Simulation summary

## WSi4C5 (space group #156), gallium incorporated on the silicon sublattice (Ga(Si)) (site 2 of 4), sublattice concentration 1/16
DFT (PBEsol) results
energy of substitution: 2.14 eV

## Sr2AuBiO6 (space group C2/m), Y substituting for Sr, 1 in 10
hybrid DFT (HSE06) results
remark: doubtful: it includes the strain energy of another functional's geometry
energy of substitution: -1.41 eV

## Li4SnO4 (space group #63)
MACE-MPA-0 (machine-learned potential) results
atomic volume: 11.0 Å^3/atom

## scheelite-type BaWO4, indium incorporated on the tungsten sublattice (In(W)), sublattice concentration 1/8
DFT (r2SCAN) results
computed maximum gap around the Fermi energy: 3.829 eV
computed E_gap (HOMO-LUMO): 0.045 eV

## SrPtWO6 (space group P312), (11-20) surface, 10.5 Å film
PET-OMAD-S (machine-learned potential) results
surface formation energy: 1.01 J/m^2

## CaGe2O5 (space group Pbam), K substituting for Ca, 1 in 4
DFT (PBEsol) results
remark: doubtful
computed maximum gap around the Fermi energy: 2.660 eV

## MoGe2 (space group #180), (11-20) surface plane, film thickness 8.8 Å
DFT (PBEsol) results
work function Φ: 4.36 eV

## YI3, freestanding sheet
HISS results
electron affinity: 3.47 eV

## Hf2Cr3Mn (space group #166), neutral chromium-site vacancy (V(Cr)), supercell size: 24 atoms
DFT (PBEsol) results
D(E) averaged from about 0.4 eV below to about 0.4 eV above EF: 0.966 states/eV per atom

## Ti5Pd (space group #65), (100) surface plane, film thickness 8.7 Å
hybrid DFT (HSE06) results
D(E) averaged from about 0.2 eV below to about 0.2 eV above EF: 0.846 states/eV per atom

## Fe6CoPt (space group #123)
DFT (PBEsol) results
D(E) averaged from about 0.4 eV below to about 0.4 eV above EF: 0.790 states/eV per atom
degree of spin polarisation around EF: -36.75 %
largest atomic spin magnetic moment: 2.691 μB

## CsRb2Au3As2 (space group R-3m), neutral Cs-on-Rb antisite, 32-atom cell
hybrid DFT (HSE06) results
computed maximum gap around the Fermi energy: 1.767 eV
computed E_gap (HOMO-LUMO): 1.767 eV

## NbMnAs (space group P-62m), (10-10) surface, 16.7 Å film
HSE12s results
remark: not the ground state
D(E) averaged from about 0.2 eV below to about 0.2 eV above EF: 0.339 states/eV per atom
degree of spin polarisation around EF: 14.88 %
largest atomic spin magnetic moment: 4.174 μB

## MnSi2 (space group #139), (001) surface plane, film thickness 3.7 Å
DFT (r2SCAN) results
net magnetization: 1.14 μ_B/atom

## Ga3As2Sb (space group #157), (10-10) surface plane, film thickness 6.2 Å
hybrid DFT (HSE06) results
electron affinity: 4.30 eV

## IrPS3Se (space group #12), freestanding sheet, N = 2 layers
TASK results
E_vac − E_VBM: 5.87 eV

## HfPd5Zn (space group P4/mmm), neutral Pd interstitial, 28-atom cell
HSE12s results
D(E) averaged from about 0.4 eV below to about 0.4 eV above EF: 0.304 states/eV per atom

## BaSi2 (space group #62)
hybrid DFT (HSE06) results
remark: doubtful: it includes the strain energy of another functional's geometry
formation enthalpy: -0.39 eV/atom
experiment: formation enthalpy = -36.6 kcal/mol (298 K)

## ZrSnS3Se (space group C2/m), neutral Zr vacancy, 24-atom cell, from the pure elements
SCAN results
remark: doubtful: it includes the strain energy of another functional's geometry
E_form: 7.75 eV

## L12 TiIr3, (311) surface plane, film thickness 3.5 Å
vdW-DF-C09 results
work function Φ: 4.43 eV

## RhNi3 (space group #139), (100) surface plane, film thickness 3.5 Å
hybrid DFT (HSE06) results
remark: doubtful: the cells may be in different spin or electronic states, so their differences needn't come from the stated change
net magnetization: 1.01 μ_B/atom

## YZr2Zn (space group #99), neutral zinc-site vacancy (V(Zn)), supercell size: 32 atoms
HSEsol results
D(E) averaged from about 0.4 eV below to about 0.4 eV above EF: 0.826 states/eV per atom

## MgTiZn (space group #129)
PET-MAD-S 1.6 (machine-learned potential) results
remark: without LO-TO splitting
highest optical phonon frequency at Γ: 269 cm-1

## ScHfCu (space group #107)
BLYP results
D(E) averaged from about 0.2 eV below to about 0.2 eV above EF: 1.316 states/eV per atom
avg. Fermi velocity vF: 2.264 10⁵ m/s